Computed values

crystal, space group, case, functional, remark, result
Ga3Al2N2P3, "Cm, monoclinic", "neutral Ga-on-Al antisite (next to 1 N), 30 atoms/cell", DFT (PBE), -, mean outward shift of the defect site's first shell of neighbours 0.026 Å; largest shift of a host atom 0.026 Å
PtPdSe2S2, P-1, "neutral S vacancy (next to 2 Pt and 1 S), 24-atom cell", rev-vdW-DF2, -, mean outward shift of the defect site's first shell of neighbours 0.029 Å; largest shift of a host atom 0.541 Å
In4AlP5, "Cm, monoclinic", "neutral vacancy on the P sublattice (site 2 of 5), 30 atoms/cell", r2SCAN meta-GGA, -, mean outward shift of the defect site's first shell of neighbours -0.274 Å; largest shift of a host atom 0.478 Å
Mg2Mn2N, "P4/mmm, tetragonal", "neutral vacancy on the Mn sublattice (10-fold site), 30 atoms/cell", DFT (PBE), not the ground state, mean outward shift of the defect site's first shell of neighbours 0.038 Å; largest shift of a host atom 0.083 Å
ScAlN2, "P3m1, trigonal", "neutral vacancy on the N sublattice (next to 3 Al and 1 Sc), 36 atoms/cell", DFT (PBEsol), -, mean outward shift of the defect site's first shell of neighbours 0.037 Å; largest shift of a host atom 0.124 Å
W3Mo5N8, "Pm, monoclinic", "neutral vacancy on the Mo sublattice (site 4 of 5), 32 atoms/cell", r2SCAN meta-GGA, -, mean outward shift of the defect site's first shell of neighbours 0.036 Å; largest shift of a host atom 0.197 Å
Bi2Sb4Te9, P1, "neutral Te vacancy (site 1 of 9), 30-atom cell", r²SCAN+D3(BJ), -, mean outward shift of the defect site's first shell of neighbours -0.151 Å; largest shift of a host atom 0.445 Å
Re2MoO9, "Cmmm, orthorhombic", "neutral vacancy on the O sublattice (site 4 of 4), 24 atoms/cell", DFT (PBE), -, mean outward shift of the defect site's first shell of neighbours 0.104 Å; largest shift of a host atom 0.104 Å
Zn2Al5, "C2/m, monoclinic", "neutral vacancy on the Al sublattice (next to 10 Al and 2 Zn), 35 atoms/cell", DFT (PBE), -, mean outward shift of the defect site's first shell of neighbours -0.054 Å; largest shift of a host atom 0.094 Å
Hf2ZrSn3N8, "P1, triclinic", "neutral vacancy on the Sn sublattice (site 3 of 3), 28 atoms/cell", DFT (PBEsol), -, mean outward shift of the defect site's first shell of neighbours 0.408 Å; largest shift of a host atom 0.894 Å
TiTaAl2, "Amm2, orthorhombic", "neutral vacancy on the Ta sublattice (site 3 of 3), 24 atoms/cell", DFT (PBEsol), -, mean outward shift of the defect site's first shell of neighbours -0.031 Å; largest shift of a host atom 0.081 Å
TiSnS2Se2, "P3m1, trigonal", "neutral vacancy on the Se sublattice (site 1 of 2), 24 atoms/cell", PBE+D3(BJ), -, mean outward shift of the defect site's first shell of neighbours 0.238 Å; largest shift of a host atom 0.244 Å
WO3, "Pm-3m, cubic", "neutral vacancy on the W sublattice, 32 atoms/cell", DFT (PBE), -, mean outward shift of the defect site's first shell of neighbours 0.028 Å; largest shift of a host atom 0.028 Å
Si5C2Ge3, "C2, monoclinic", "neutral vacancy on the Si sublattice (site 1 of 3), 30 atoms/cell", DFT (PBE), doubtful: the result may have an error that comes from the set-up or the analysis, mean outward shift of the defect site's first shell of neighbours 0.281 Å
LaAs3O9, "C2221, orthorhombic", "neutral vacancy on the O sublattice (site 5 of 5), 26 atoms/cell", DFT (PBEsol), -, mean outward shift of the defect site's first shell of neighbours -0.202 Å; largest shift of a host atom 0.206 Å
Al6P5As, Pmm2, "neutral P vacancy (site 2 of 3), 24-atom cell", DFT (PBE), -, mean outward shift of the defect site's first shell of neighbours -0.188 Å; largest shift of a host atom 0.409 Å